First-principles data

CuSc2AsS2 [I-4m2]
functional: HSE06
volume: 23.4 Å³ per atom

K2HfTaO6 [Fm-3m, #225]
functional: r2SCAN
remark: doubtful
electron-phonon coupling constant λ: 0.124
electrons' mean free path at 300 K: 6.449 nm

BaCaMg6La4 [I4/mmm, #139]
functional: LDA
density of states within about 0.4 eV of the Fermi level: 1.021 states/eV per atom

Rh3Pt3Au2Zn4 [I4/mmm]
functional: r2SCAN+SOC
density of states within about 0.4 eV of the Fermi level: 0.648 states/eV per atom
energy of mixing from Pt3AuZn2 and Rh3AuZn2 in the P4/mmm structure: -14.97 meV/atom